Computed values

Q: What does rev-vdW-DF2 give for the band of the rock of CH3 bonded to Si (the 2nd highest in wavenumber of 3 such; one mode per cell) at the reacting site after the step O-H* + SiMe3(OEt) → O-SiMe2(OEt)* + CH4 on α-cristobalite SiO2(101) with 4.9 single silanols per nm² (1.6 nm² cell) (remark: not checked against measurements; the product may have lower forms)?
A: The out-of-plane IR intensity per cell is 2.8 km/mol.